At the DFT (LDA) level, a (101) slab of Hf2Sn (I4/mcm) (12.9 Å slab) shows a vacuum work function of 3.66 eV.
At the r²SCAN+D3(BJ)-ATM level, ordered Mo0.75W0.25Se1.5S0.5 (Cm) (remark: doubtful: it includes the strain energy of another functional's geometry) shows a formation energy of -0.80 eV/atom.
At the SOGGA level, Ga substituting for Sc (next to 2 As, 3 Sb and 1 Te) in Sc4Sb2AsTe (P2/m) (1 in 16) shows a near-Fermi-level density of states (DOS, window half-width ≈ 0.4 eV) of 0.319 states/eV per atom.
According to DFT-HSE06, rhombohedral lanthanum gallium oxide has a CBM effective mass of 0.48 m_e.
At the HISS level, a (100) slab of GdPd2Si (Pnma) (3.7 Å slab) shows a calculated energy band gap of 0.00 eV.
At the DFT-PBEsol level, the (001) surface of V4SiSe8 (F-43m) (10.0 Å film) shows a near-Fermi-level density of states (DOS, window half-width ≈ 0.2 eV) of 0.402 states/eV per atom, a near-EF spin polarization of -1.11 % and a largest atomic spin magnetic moment of 0.954 Bohr magnetons.
At the r²SCAN+SOC level, MoRu2Si (P4/mmm) shows a near-Fermi-level density of states (DOS, window half-width ≈ 0.2 eV) of 0.533 states/eV per atom and a ⟨vF⟩ of 5.568 10⁵ m/s.
At the DFT (LDA) level, In3NSb2 (I-4m2) shows a near-Fermi-level density of states (DOS, window half-width ≈ 0.4 eV) of 0.283 states/eV per atom.
According to DFT-HSE06, ordered In0.2Ga0.4Al0.4N (I4mm) has a calculated Eg^dir of 3.172 eV.
At the PET-OMAD-S (machine-learned potential) level, Pt_Pd in Cs2PdSb2 (C2/c) (1 in every 6 substituted) shows a substitution energy of 0.12 eV.
According to DFT-PBEsol, MgHf2In3 (Cmmm) has a lowest optical phonon frequency at Γ (imaginary shown as negative) of 96.81 cm-1.
At the DFT (LDA) level, a (100) slab of CaRhNiSi2 (I-4m2) (5.9 Å slab) shows a near-Fermi-level density of states (DOS, window half-width ≈ 0.2 eV) of 0.526 states/eV per atom.
According to DFT (LDA), the (11-20) surface of NiPt (P3m1) (6.7 Å film) (remark: doubtful: it includes the strain energy of another functional's geometry) has an E_surf of 2.78 J/m^2.
At the PET-OMat-S (machine-learned potential) level, a (100) slab of Pb3S2Se (Immm) (6.3 Å slab) shows an E_surf of 0.55 J/m^2.
According to r²SCAN0, N_O (site 1 of 4) in ordered Mg0.875Zn0.125O (Pmmm) (1 in every 16 substituted) (remark: doubtful: the run may have ended in a false, metastable or unconverged electronic or spin state) has a calculated widest DOS gap near the Fermi level EF of 3.759 eV, a calculated HOMO-LUMO energy gap ΔEHL of 1.018 eV and a largest atomic spin magnetic moment of 0.575 Bohr magnetons.
According to DFT-PBEsol, neutral Vac_Ge (site 6 of 11) in ordered Sn0.1875Ge0.6875Si0.125 (P3m1) (cell size N_atoms = 48) (remark: doubtful) has a total magnetic moment per cell of 0.131 Bohr magnetons and a largest atomic spin magnetic moment of 0.013 Bohr magnetons.